Calculated properties

cubic SrCaSn intermetallic (F4̄3m), (110)-oriented surface, d_slab = 13.6 Å
functional: HSE06
mean nearest-neighbour (NN) spacing: 3.303 Å
geometric slab thickness excluding atomic radii: 11.22 Å
closest atom–atom distance: 3.217 Å